First-principles data

crystal  symmetry  case  theory  mean relative phonon linewidth at room temperature (BTE, r2SCAN) [%]  ratio of coherence conductivity κ_c to total lattice thermal conductivity κ_L at room temperature (BTE with the r2SCAN functional) [%]
gadolinium ruthenium antimonide GdRu₂Sb  No. 225  temperature: 300  Boltzmann equation in r²SCAN  0.66  1.72